Calculated properties

charge-compensated Sr-doped tetragonal HfO2 (P42/nmc) with Sr on 6.25% of cation sites and vacancies on 3.12% of O sites, clamped to the polar phase's (001) plane at 0% biaxial strain, in its own lowest orientation, one quasi-random Hf30Sr2O62 cell by DFT-PBEsol (remark: the same calculation in r2SCAN+rVV10 missed its lab check; the tetragonal cell is distorted, and is tetragonal only on average) → ΔE relative to the polar Pca2_1 film -1.2 meV per formula unit
charge-compensated Gd-doped tetragonal ZrO2 (P42/nmc) with Gd on 12.5% of cation sites and vacancies on 3.12% of O sites, clamped to the polar phase's (001) plane at +2% biaxial strain, in its own lowest orientation, one quasi-random Zr28Gd4O62 cell by DFT-r2SCAN (remark: the same calculation in r2SCAN+rVV10 missed its lab check; a more distorted form of the stress-free polar phase is lower; the tetragonal cell is distorted, and is tetragonal only on average) → ΔE relative to the polar Pca2_1 film -30.1 meV per formula unit
antipolar orthorhombic (Pbca) HfO2 with La on 6.25% of the cation sites and compensating vacancies on 1.56% of the O sites, clamped to the polar phase's (001) plane at +2% biaxial strain, in its own lowest orientation, one quasi-random Hf30La2O63 cell by r2SCAN+rVV10 (remark: not checked against measurements) → ΔE relative to the polar Pca2_1 film -20.9 meV per formula unit
vacancy-compensated Ba-doped Pca2₁ Hf0.5Zr0.5O2, Ba on 3.12% of cation sites and vacancies on 1.56% of O sites, clamped to the polar phase's (111) plane at +2% biaxial strain, in its own lowest orientation, one quasi-random Zr16Hf15BaO63 cell by r2SCAN+rVV10 (remark: not checked against measurements) → ΔE relative to the polar Pca2_1 film 0.0 meV per formula unit
vacancy-compensated Nd-doped Pca2₁ HfO2, Nd on 6.25% of cation sites and vacancies on 1.56% of O sites, clamped to the polar phase's (111) plane at +2% biaxial strain, in its own lowest orientation, one quasi-random Hf30Nd2O63 cell by DFT (LDA) (remark: not checked against measurements) → ΔE relative to the polar Pca2_1 film 0.0 meV per formula unit
polar orthorhombic (Pca21) ZrO2 with Nd on 6.25% of the cation sites and compensating vacancies on 1.56% of the O sites, clamped to the polar phase's (111) plane at 0% biaxial strain, in its own lowest orientation, one quasi-random Zr30Nd2O63 cell by DFT (LDA) (remark: not checked against measurements) → ΔE relative to the polar Pca2_1 film 0.0 meV per formula unit
charge-compensated Sr-doped tetragonal Hf0.5Zr0.5O2 (P42/nmc) with Sr on 6.25% of cation sites and vacancies on 3.12% of O sites, clamped to the polar phase's (001) plane at 0% biaxial strain, in its own lowest orientation, one quasi-random Hf15Zr15Sr2O62 cell by DFT (LDA) (remark: the same calculation in r2SCAN+rVV10 missed its lab check; the tetragonal cell is distorted, and is tetragonal only on average) → ΔE relative to the polar Pca2_1 film -15.2 meV per formula unit
vacancy-compensated Be-doped Pca2₁ Hf0.5Zr0.5O2, Be on 3.12% of cation sites and vacancies on 1.56% of O sites, clamped to the polar phase's (111) plane at -2% biaxial strain, in its own lowest orientation, one quasi-random Zr16Hf15BeO63 cell by DFT (LDA) (remark: not checked against measurements) → ΔE relative to the polar Pca2_1 film 0.0 meV per formula unit
vacancy-compensated Ca-doped Pca2₁ HfO2, Ca on 6.25% of cation sites and vacancies on 3.12% of O sites, clamped to the polar phase's (001) plane at 0% biaxial strain, in its own lowest orientation, one quasi-random Hf30Ca2O62 cell by DFT (LDA) (remark: not checked against measurements) → ΔE relative to the polar Pca2_1 film 0.0 meV per formula unit
vacancy-compensated Be-doped Pca2₁ HfO2, Be on 3.12% of cation sites and vacancies on 1.56% of O sites, clamped to the polar phase's (001) plane at +2% biaxial strain, in its own lowest orientation, one quasi-random Hf31BeO63 cell by DFT-r2SCAN (remark: not checked against measurements) → ΔE relative to the polar Pca2_1 film -6.1 meV per formula unit
HfO2 + 6.25 at.% Sn (cation basis), orthorhombic Pbca, antipolar, clamped to the polar phase's (001) plane at 0% biaxial strain, in its own lowest orientation, one quasi-random Hf30Sn2O64 cell by DFT-r2SCAN (remark: not checked against measurements) → ΔE relative to the polar Pca2_1 film -11.5 meV per formula unit
polar Pca2₁ Hf0.5Zr0.5O2 with cation-site fractions of 6.25% Al and 6.25% Ta, clamped to the polar phase's (001) plane at 0% biaxial strain, in its own lowest orientation, one quasi-random Hf14Zr14Al2Ta2O64 cell by r2SCAN+rVV10 (remark: not checked against measurements) → ΔE relative to the polar Pca2_1 film 0.0 meV per formula unit
tetragonal (P42/nmc) ZrO2 with uncompensated vacancies on 3.12% of the O sites, clamped to the polar phase's (001) plane at -2% biaxial strain, in its own lowest orientation, Zr32O62 cell by DFT (LDA) (remark: the same calculation in r2SCAN+rVV10 missed its lab check) → ΔE relative to the polar Pca2_1 film -13.8 meV per formula unit
charge-compensated Mg-doped tetragonal HfO2 (P42/nmc) with Mg on 6.25% of cation sites and vacancies on 3.12% of O sites, clamped to the polar phase's (111) plane at 0% biaxial strain, in its own lowest orientation, one quasi-random Hf30Mg2O62 cell by DFT (LDA) (remark: the same calculation in r2SCAN+rVV10 missed its lab check; the tetragonal cell is distorted, and is tetragonal only on average) → ΔE relative to the polar Pca2_1 film 6.1 meV per formula unit
antipolar orthorhombic (Pbca) ZrO2 with Zn on 3.12% of the cation sites and compensating vacancies on 1.56% of the O sites, clamped to the polar phase's (001) plane at -2% biaxial strain, in its own lowest orientation, one quasi-random Zr31ZnO63 cell by DFT-r2SCAN (remark: not checked against measurements) → ΔE relative to the polar Pca2_1 film -34.1 meV per formula unit
Ti-doped polar orthorhombic Hf0.5Zr0.5O2 (Pca2₁) with Ti on 12.5% of cation sites, clamped to the polar phase's (111) plane at -2% biaxial strain, in its own lowest orientation, one quasi-random Hf14Zr14Ti4O64 cell by DFT (LDA) (remark: not checked against measurements) → ΔE relative to the polar Pca2_1 film -0.5 meV per formula unit
ZrO2 + 12.5 at.% Ce (cation basis), orthorhombic Pbca, antipolar, clamped to the polar phase's (111) plane at 0% biaxial strain, in its own lowest orientation, one quasi-random Zr28Ce4O64 cell by HSE06 on r2SCAN+rVV10 geometries (remark: not checked against measurements) → ΔE relative to the polar Pca2_1 film 3.4 meV per formula unit
orthorhombic antipolar HfO2 (space group No. 61, Pbca) containing erbium on 6.25% of its cation sites and charge-balancing oxygen vacancies on 1.56% of its O sites, clamped to the polar phase's (001) plane at 0% biaxial strain, in its own lowest orientation, one quasi-random Hf30Er2O63 cell by r2SCAN+rVV10 (remark: not checked against measurements) → ΔE relative to the polar Pca2_1 film -15.5 meV per formula unit
monoclinic (P21/c) Hf0.5Zr0.5O2 with Y on 6.25% of the cation sites and Ta on 6.25% of the cation sites, clamped to the polar phase's (001) plane at 0% biaxial strain, in its own lowest orientation, one quasi-random Hf14Zr14Y2Ta2O64 cell by HSE06 on r2SCAN+rVV10 geometries (remark: not checked against measurements) → ΔE relative to the polar Pca2_1 film -49.2 meV per formula unit
antipolar orthorhombic (Pbca) HfO2 with Sc on 6.25% of the cation sites and compensating vacancies on 1.56% of the O sites, clamped to the polar phase's (111) plane at +3% biaxial strain, in its own lowest orientation, one quasi-random Hf30Sc2O63 cell by HSE06 on r2SCAN+rVV10 geometries (remark: not checked against measurements) → ΔE relative to the polar Pca2_1 film 13.7 meV per formula unit
Sn-doped polar orthorhombic Hf0.5Zr0.5O2 (Pca2₁) with Sn on 6.25% of cation sites, clamped to the polar phase's (111) plane at 0% biaxial strain, in its own lowest orientation, one quasi-random Hf15Zr15Sn2O64 cell by DFT-PBEsol (remark: not checked against measurements) → ΔE relative to the polar Pca2_1 film 0.0 meV per formula unit
Hf0.5Zr0.5O2:Y (12.5 cat%) in the monoclinic P21/c phase with compensating V_O on 3.12% of sites, clamped to the polar phase's (001) plane at 0% biaxial strain, in its own lowest orientation, one quasi-random Hf14Zr14Y4O62 cell by r2SCAN+rVV10 (remark: not checked against measurements) → ΔE relative to the polar Pca2_1 film -7.7 meV per formula unit
orthorhombic antipolar ZrO2 (space group No. 61, Pbca) containing lutetium on 6.25% of its cation sites and charge-balancing oxygen vacancies on 1.56% of its O sites, clamped to the polar phase's (111) plane at +2% biaxial strain, in its own lowest orientation, one quasi-random Zr30Lu2O63 cell by r2SCAN+rVV10 (remark: not checked against measurements) → ΔE relative to the polar Pca2_1 film -3.4 meV per formula unit
antipolar orthorhombic (Pbca) Hf0.5Zr0.5O2 with Gd on 12.5% of the cation sites and compensating vacancies on 3.12% of the O sites, clamped to the polar phase's (111) plane at -2% biaxial strain, in its own lowest orientation, one quasi-random Hf14Zr14Gd4O62 cell by HSE06 on r2SCAN+rVV10 geometries (remark: not checked against measurements) → ΔE relative to the polar Pca2_1 film 6.9 meV per formula unit